## TlMgLiO3 (Imm2, no. 44)
PET-OMat-S (machine-learned potential) results
Hill shear modulus: 41.10 GPa
aggregate Young's modulus Y (VRH): 107.9 GPa
Voigt-Reuss-Hill Poisson ratio ν_VRH: 0.312
longitudinal sound speed in the polycrystalline material: 4.729 km/s
polycrystalline transverse sound velocity: 2.470 km/s
θ_D from the mean sound velocity: 362.9 K

## BiYCd2O6 (R3, no. 146)
PBEsol results
V/N: 13.8 A^3/atom

## Ga4InAlP4Sb2 (P1, no. 1)
r2SCAN results
harmonic average of the effective mass of holes over crystal directions: 0.190 mₑ
frequency of the highest optical mode at Γ in the computed cell: 414.9 1/cm
alloy formation enthalpy from the Cm parent compounds InGa2P2Sb and AlGa2P2Sb: 2.266 meV/atom

## Pt2Se3Te (P3m1, no. 156), at 2 GPa
r²SCAN+rVV10 results
calculated band gap E_g: 0.00 eV

## BiLaCa2O6 (C2/m, no. 12)
r²SCAN+D3(BJ)-ATM results
wavenumber of the lowest-lying optical phonon at the Brillouin zone centre (negative if imaginary): -39.72 1/cm
relative permittivity ε_r (electronic contribution, averaged over directions): 4.181
direction-averaged n(0): 2.045

## PtVTi2 (P4/mmm, no. 123)
HSE06 results
bulk modulus B_0: 188 GPa

## PbSn5S2Se4 (C2/m, no. 12)
optB86b-vdW results
remark: doubtful: it includes the strain energy of another functional's geometry
alloy formation enthalpy from the Immm parent compounds Pb3SSe2 and Sn3SSe2: 0.916 meV/atom

## LaLiTe2 (P3m1, no. 156)
PET-OMat-S (machine-learned potential) results
bulk modulus B_0: 25 GPa

## Pd8Pt2NbTa (C2/m, no. 12)
LDA results
density of states within about 0.4 eV of the Fermi energy: 0.673 states/eV per atom

## Ga3AsS2 (Immm, no. 71)
r2SCAN results
calculated band gap E_g: 0.00 eV

## Sn7Ge9 (P3m1)
r2SCAN results
wavenumber of the lowest-lying optical phonon at the Brillouin zone centre (negative if imaginary): 23.93 1/cm

## NdCsO2 (R-3m, no. 166)
HSE06 results
maximum atom-resolved spin moment: 2.838 Bohr magnetons

## In3Cu2La (P6/mmm, no. 191)
PBEsol results
wavenumber of the lowest-lying optical phonon at the Brillouin zone centre (negative if imaginary): 27.87 1/cm

## FeSr2O2F2 (I4/mmm, no. 139)
PET-OMat-S (machine-learned potential) results
V/N: 15.4 A^3/atom

## WMo3N4 (P-6m2, no. 187), uniaxial [11-20] strain of +0.8%
r2SCAN results
unit-cell edge length c: 2.851 Å
mass density: 10.78 g/cm³
average nearest-neighbor distance ⟨d_NN⟩: 2.160 Å
minimum distance from W to its nearest neighbors: 2.164 Å
largest W–ligand distance in the first coordination shell: 2.170 Å
mean transverse strain ε_trans: -0.178 %

## Hg3Pt2Sr (P6/mmm, no. 191), same cell size and shape as SrPt2Zn3
PBEsol results
remark: without LO-TO splitting
highest optical phonon frequency at Γ: 275 1/cm